Formula; Space group; Case; Theory; Remark; Result
wurtzite zinc monoxide; P63mc; aluminum-on-zinc substitution, charge state +1; DFT-r2SCAN; -; "average net Bader charge of 4 oxygen atoms at a distance of 1.8 Å from the defect centre -1.44 e; average net Bader charge of 12 zinc atoms at a distance of 3.2 Å from the defect centre 1.28 e; Bader effective charge of an individual O atom at a distance of 3.2 Å from the defect center -1.27 e"
the gas-phase dissociative ionization e⁻ + GaMe(OMe) → Ga(OMe)⁺ + CH3 + 2 e⁻; -; -; B2GP-PLYP-D3(BJ)//ωB97X-D3(BJ); not checked against measurements; 0 K thermochemical threshold energy 9.93 eV
two-atom system of uncharged B and Br in free space; -; lowest state found, head-on (180° c.m. scattering), c.m. energies; scalar-relativistic PBE0; not checked against measurements; "minimum internuclear distance at a collision energy of 1 eV 1.377 Å; minimum internuclear distance at a collision energy of 3 eV 1.325 Å; minimum internuclear distance at a collision energy of 10 eV 1.205 Å; minimum internuclear distance at a collision energy of 30 eV 1.030 Å; minimum internuclear distance at a collision energy of 100 eV 0.780 Å; minimum internuclear distance at a collision energy of 300 eV 0.551 Å"
OH-terminated amorphous Ta2O5 (4.7 OH nm⁻²); -; reaction O-H* + Ru(EtCp)2 → O-Ru(EtCp)* + EtCpH (Ru(EtCp)2 = bis(ethylcyclopentadienyl)ruthenium), 1.27 nm² supercell; r2SCAN+rVV10; "one patch of a glass that a learned potential made; the slab has a lower form"; "Bader charge of the reacting H atom at the transition state 0.10 e; Bader charge of the reacting Ru atom at the transition state 0.77 e"
ruthenium monoaluminide; Pm-3m; freestanding (100) thin film (t = 1.94 nm), 13 atomic planes, both outermost planes Al, [011] transport at 300 K; RPBE on rescaled r2SCAN geometries; not checked against measurements; "ballistic-limit G/W (chemical potential shift Δμ = -0.2 eV) 31.2 G₀/nm; ballistic-limit G/W (chemical potential shift Δμ = -0.1 eV) 28.4 G₀/nm; ballistic-limit G/W (chemical potential shift Δμ = +0.1 eV) 22.1 G₀/nm; ballistic-limit G/W (chemical potential shift Δμ = +0.2 eV) 18.2 G₀/nm"
reaction Ru(PhEt)(chd)* → Ru(chd)* + PhEt* on Ru(10-15); -; PhEt: ethylbenzene, chd: 1,3-cyclohexadiene; harmonic transition-state theory on RPBE//rev-vdW-DF2; "a bond is so stretched that an adsorbate may be little more than its pieces; the barrier may be too low, as DFT didn't follow the whole path"; "log₁₀ of the forward rate constant k_f (s⁻¹) at 200 °C 12.1; log₁₀ of the forward rate constant k_f (s⁻¹) at 300 °C 12.3; log₁₀ of the forward rate constant k_f (s⁻¹) at 400 °C 12.4"
Hf0.5Zr0.5O2 + 6.25 at.% Al (cation basis), orthorhombic Pbca, antipolar, with 1.56% of O sites empty to balance the dopant charge; -; polar-phase (111) in-plane lattice, ε_∥ = +3%, this phase in its lowest-energy epitaxial orientation, single quasirandom Hf15Zr15Al2O63 supercell; HSE06 on r2SCAN+rVV10 geometries; not checked against measurements; energy difference with respect to the film in the monoclinic phase 50.7 meV per formula unit
gas-phase dissociation MoCl4(NEtMe) → MoCl3(NEtMe) + Cl; -; -; r2SCAN-D4//ωB97X-D3(BJ); not checked against measurements; 0 K bond dissociation energy 2.56 eV
two-atom system of uncharged Mg and Pb in free space; -; ΔE = E_pair − ΣE_atom, lowest electronic state identified; scalar-relativistic ωB97M-V; "not checked against measurements; lacks spin-orbit coupling, which matters here"; "energy relative to the separated atoms at R = 1 Å 130.5 eV; energy relative to the separated atoms at R = 1.1 Å 84.82 eV; energy relative to the separated atoms at R = 1.2 Å 56.29 eV; energy relative to the separated atoms at R = 1.3 Å 38.05 eV; energy relative to the separated atoms at R = 1.4 Å 26.16 eV; energy relative to the separated atoms at R = 1.5 Å 18.18 eV"
gaseous MoOF; -; name: fluorooxomolybdenum; ωB97M-V//ωB97X-D3(BJ); -; ground-state multiplicity 4
the gas-phase reaction Zr(NHEt)(NMe2)3 → Zr(NH2)(NMe2)3 + C2H4; -; -; transition-state theory on ωB97M(2)//PBE0-D3(BJ); not checked against measurements; "log10 of the HPL rate constant k∞ in s⁻¹ at 200 °C -17.2; log10 of the HPL rate constant k∞ in s⁻¹ at 300 °C -11.8; log10 of the HPL rate constant k∞ in s⁻¹ at 400 °C -8.1"
quartz (silicon(IV) oxide); P3221; hydrogen interstitial, charge 0, spin 1/2, about C2 symmetry, nucleus: O with 2 Si at 1.61 Å, 2.36 Å from the atom with the most spin, mean of 2 alike; DFT-HSE06; this charge is never the stable one; "smallest-magnitude principal value of the ¹⁷O hyperfine tensor -11.1 MHz; ¹⁷O A-tensor eigenvalue of intermediate magnitude -11.2 MHz; largest-magnitude principal value of the ¹⁷O hyperfine tensor -23.9 MHz; A_iso^core(¹⁷O) 2.96 MHz"
stepped Si(001)-(2×1) with nonrebonded SB steps, H-terminated except at the reaction site; -; reaction AsH2C(CH3)3(g) → AsHC(CH3)3* + H* (dissociative adsorption) at two neighbouring atoms of a step's edge (bare Si and bare Si), 4.73 nm² surface cell; HSE06-D3(BJ)//r2SCAN+rVV10; "r2SCAN+rVV10 missed its lab check on barriers; a spin crossing wasn't calculated"; "E_a (relative to the adsorbed state) 0.12 eV; ΔE_TS with reactants at infinite separation as reference -1.30 eV; reverse activation barrier with an intermediate as starting state 1.55 eV"
layered hexagonal AlN alloyed with B (16.7% of the cation sublattice), flat layers imposed; -; epitaxial constraint: wurtzite-phase (0001), biaxial strain -1%, single quasirandom configuration, Al40B8N48; DFT-r2SCAN; not checked against measurements; relative energy (wurtzite film = 0) 394.1 meV per formula unit
wurtzite Al0.75Sc0.25N alloyed with Ca and Zr at 2.08% and 2.08% of the cation sites, respectively; -; no applied stress, one SQS realization with cell contents Al34Sc12ZrCaN48; DFT-r2SCAN; not checked against measurements; "a-axis lattice constant 3.247 Å; unit-cell dimension along the c axis 5.035 Å"
dissociation of an isolated TaF3Cl molecule into TaF2Cl and F⁻ upon capture of a free electron; -; -; CCSD(T)//ωB97X-D3(BJ); not checked against measurements; 0 K thermochemical threshold energy 2.33 eV
clean TiN(100); -; "bis(cyclopentadienyl)ruthenium adsorbed on a full inhibitor layer of 3-hexyne (bound by hexyne → C6H9* + ½ H2; 2.8 per nm²), less one molecule per cell,, 1.78 nm² supercell"; transition-state theory on optB88-vdW//r2SCAN+rVV10; "not checked against measurements; with estimated vibrations"; "activation energy for molecular desorption from the Arrhenius equation at 250 °C 0.92 eV; lg(k_des/s⁻¹), molecular desorption, T = 150 °C 5.3; lg(k_des/s⁻¹), molecular desorption, T = 250 °C 7.4; lg(k_des/s⁻¹), molecular desorption, T = 350 °C 8.8"
a-InGaZnO4 (cooling rate 270 K/ps); -; "O atom (neighbours Ga at 1.86 Å (which has 4 O), In at 2.16 Å (5 O), Zn at 2.18 Å (4 O), In at 2.18 Å (4 O); 2.62 Å from the defect) at an O vacancy holding one H (charge +1; as H on metal; the missing O was bonded to 2 In and 1 Zn; nearest metals Zn at 1.9 Å, In at 2.1 Å, In at 2.3 Å, Ga at 3.2 Å and Ga at 3.3 Å)"; DFT-r2SCAN; "not checked against measurements; a learned potential made the glass; without the cell's charged background, about 0.2 eV higher per unit of positive charge; with the core hole its sign may differ"; "initial-state O 1s core-level binding energy shift relative to the O average in the defect-free film 0.47 eV; initial-state ΔBE(O 1s) vs. the same atom without the defect 0.55 eV"
gas-phase dissociation Sn(O)Me → SnMe + O; -; -; B2GP-PLYP-D3(BJ)//ωB97X-D3(BJ); not checked against measurements; 0 K bond dissociation energy 3.49 eV
N at the Ir/TiN coincidence phase boundary with (111) planes facing each other and Ti-terminated TiN; -; 1 solute per 1.02 nm², 16:13 surface unit cell match, twist angle 13.9°, TiN strain 0.8% and 0.8%; DFT-PBEsol; "the same calculation in r2SCAN missed its lab check; an idealized interface, with no sites tried inside the TiN; the conductor would break within itself first"; change in ideal work of separation per segregant atom, Rice-Wang thermodynamic model, segregant on the Ir fracture surface (negative if embrittling) -0.46 eV
polar o-Hf0.5Zr0.5O2 with 3.12% of the cations replaced by C; -; zero external stress, one special quasi-random Zr16Hf15CO64 cell, domain-wall-free switching with interchange of the spacer and polar layers; DFT (LDA); not checked against measurements; "ferroelectric switching energy barrier 83.4 meV per formula unit; energy difference between the reversed and initial states at fixed dopant positions 64.4 meV per formula unit; ½ΔP on switching, c-axis component 50.2 μC cm⁻²"
complexation reaction [B(OH)3] + C6H6O2 ⇌ [B(C6H5O2)(OH)2] + H2O in aqueous medium; -; ligand, in any protonation state: catecholate; PBE0-D3(BJ)/SMD//B3LYP-D4 with 12 explicit outer waters; not checked against measurements, and ωB97M-V/SMD's mean absolute error on binding constants is 1.8 log units; decimal logarithm of the equilibrium constant K at 25 °C -2.0
bond-cleaving attack of HF, accompanied by H3PO4, on the Si–N bond of the Si3N4 cluster model SiF3-NHSiH3 in water; -; associative reaction path, 1 M etchant as a preformed complex, 3 added explicit waters; LC-ωPBE-D3(BJ)/SMD//B3LYP-D4; "this method missed its lab check; no saddle was found, so a constrained structure stands in for it"; Gibbs free energy of the fourth transition state (Si-N bond cleavage) relative to the separated reactants at 25 °C -6.5 kJ mol⁻¹
gas-phase dissociation TiCp(OH)2⁺ → Ti(OH)2 + Cp⁺; -; -; ωB97M-V//ωB97X-D3(BJ); not checked against measurements; energy of dissociation at 0 K 5.46 eV
O vacancy in amorphous In–Zn–O with a cation ratio In:Zn of 1:2; -; realization no. 5 of the 156-atom cell; DD-PBE0 + transition-state theory with r2SCAN prefactors; "a learned potential made the glass; not checked against measurements; the highest saddle's energy is only estimated"; "E_a of defect diffusion in charge state +2, 100–400 °C 1.04 eV; log10 of the diffusion pre-exponential factor D_0 in cm²/s, charge state +2, 100 to 400 °C -1.6"
reaction Rh(CH2CHCHCH)(Cp)* → Rh(Cp)* + CH2CHCHCH* on Rh(111); -; -; optB88-vdW//rev-vdW-DF2; the same calculation in rev-vdW-DF2 missed its lab check; activation barrier relative to the adsorbed reactant 0.20 eV
amorphous In-Ga-Zn oxide (In:Ga:Zn = 2:1:2); -; "O atom (bonded to 2 In, 1 Ga and 1 Zn; 3.58 Å from the defect) at interstitial H (charge -1; as H on metal; nearest metals Ga at 1.7 Å, In at 1.9 Å, In at 3.0 Å, Ga at 3.0 Å and In at 3.2 Å)"; DFT-r2SCAN; "not checked against measurements; a learned potential made the glass; usually not the lowest form at this charge; without the cell's charged background, about 0.2 eV higher per unit of positive charge; with the core hole its sign may differ"; "initial-state O 1s core-level binding energy shift relative to the O average in the defect-free film 0.34 eV; initial-state ΔBE(O 1s) vs. the same atom without the defect 0.21 eV"
elementary step HCN* + * → CH* + N* on Ni(111); -; -; harmonic transition-state theory on optB88-vdW//rev-vdW-DF2; the same calculation in rev-vdW-DF2 missed its lab check on barriers; "log₁₀ of the forward rate constant k_f (s⁻¹) at 200 °C 0.0; log₁₀ of the forward rate constant k_f (s⁻¹) at 300 °C 2.2; log₁₀ of the forward rate constant k_f (s⁻¹) at 400 °C 3.8; log10(k_rev/s⁻¹) at 300 °C, per site at unit coverages 2.8; log10 of the probability of reaction per surface impingement from the gas at 300 °C -1.3"
Cu at the Σ9 (221)[1-10] symmetric tilt grain boundary in bcc Mo; -; one solute atom per 0.89 nm²; DFT-PBEsol; only its sign in r2SCAN was checked against measurements; Rice-Wang change in cleavage work per impurity atom (negative when embrittling), impurity at its minimum-energy site on either cleaved surface -0.21 eV
a-Si3N4 with an areal density of 4.3 per nm² for NH2 and 4.3 per nm² for NH; -; "reaction [C5H9O2]* + HfCp(NMe2)3 → NMe2* + [C5H9O2]Hf(C5H5)(NMe2)2 (HfCp(NMe2)3 = (cyclopentadienyl)tris(dimethylamido)hafnium) at a full inhibitor layer of pivalic acid (bound by tBuCOOH + NH2* → C5H9O2* + NH3; 3.4 per nm²), 1.16 nm² surface unit cell, gas-phase pressure of 10 Pa"; transition-state theory on r2SCAN+rVV10; "not checked against measurements; from a constrained structure, not a true saddle; its edge-sharing tetrahedra may be unusually reactive; one patch of a glass that a learned potential made; other bonds change too; the final products' energy is unknown; the slab has a lower form; with estimated vibrations"; "log10 of the site-normalized net reaction rate in s⁻¹ at 150 °C, with competing channels neglected -73.7; log10 of the site-normalized net reaction rate in s⁻¹ at 250 °C, with competing channels neglected -60.4; log10 of the site-normalized net reaction rate in s⁻¹ at 350 °C, with competing channels neglected -51.4"
wurtzite AlN; P63mc; vacancy of Al next to interstitial H, charge 0, Cs symmetry, local vibrational mode: the 3rd highest of 3, a bend or wag of H across its bond to N; DFT-r2SCAN; the ground state's spin is unsure; "mode frequency (harmonic) 962 1/cm; harmonic wavenumber after ¹⁴N → ¹⁵N isotope substitution at an N site 1.03 Å from the defect H atom 958 1/cm"
SiI2 adsorbed on the Cu (111) facet; -; -; detailed balance with unit sticking on rev-vdW-DF2; "this method missed its lab check on binding energies; some starts fell apart, so it may be short-lived"; "lg(k_des/s⁻¹) at T = 200 °C -6.3; lg(k_des/s⁻¹) at T = 300 °C -2.3; lg(k_des/s⁻¹) at T = 400 °C 0.5"